DFT results

formula & case & functional & remark & log10 of the pre-exponential factor for the reaction from the adsorbed state in s⁻¹ at 250 °C & log k (base 10, k in s⁻¹) for the surface reaction from the adsorbed state at 250 °C \\
\hline
clean (110) facet of Mo & reaction PhPO3H2 → C6H6O3P* + H* (by C-H scission; PhPO3H2 = phenylphosphonic acid), 1.12 nm² cell, gas at 10 Pa & transition-state theory on r2SCAN+rVV10 & this method missed its lab check on sticking probabilities; with estimated vibrations & 13.0 & 5.2 \\
amorphous SiO2 with 4.1 OH per 100 Å² of surface & reaction O-[C4H12NSi]* + CoCp2 → O-Co(C5H5)* + [C4H12NSi]C5H5 (CoCp2 = bis(cyclopentadienyl)cobalt) at a full inhibitor layer of bis(dimethylamino)dimethylsilane (bound by SiMe2(NMe2)2 + H* → SiC4H12N* + C2H7N; 2.1 per nm²), 1.45 nm² cell, gas at 10 Pa & transition-state theory on r2SCAN+rVV10 & not checked against measurements; from a constrained structure, not a true saddle; its electronic state is in doubt; one patch of a glass that a learned potential made; the slab has a lower form; with estimated vibrations & 11.5 & -27.9 \\
amorphous Al2O3 with 7.2 OH per 100 Å² of surface & reaction [C6H5N]H* + AlMe2(OiPr) → [C6H5N]AlMe(OiPr)* + CH4 (AlMe2(OiPr) = isopropoxodimethylaluminium) at a full inhibitor layer of aniline (bound by aniline + OH* → C6H6N* + H2O; 4.5 per nm²), less one molecule per cell,, 1.11 nm² cell, gas at 10 Pa & transition-state theory on r2SCAN+rVV10 & not checked against measurements; one patch of a glass that a learned potential made; the slab has a lower form; with estimated vibrations & 13.1 & 3.6 \\
clean (0001) facet of Ru & reaction [C5H14NSi]* + Ru(EtCp)(NC4H4) → EtCp* + [C5H14NSi]Ru(NC4H4)* (Ru(EtCp)(NC4H4) = (ethylcyclopentadienyl)(pyrrolyl)ruthenium) at a full inhibitor layer of (dimethylamino)trimethylsilane (bound by SiMe3(NMe2) → SiC5H14N* + ½ H2; 1.9 per nm²), 1.57 nm² cell, gas at 10 Pa & transition-state theory on r2SCAN+rVV10 & not checked against measurements; from a constrained structure, not a true saddle; with estimated vibrations & 13.7 & -33.7 \\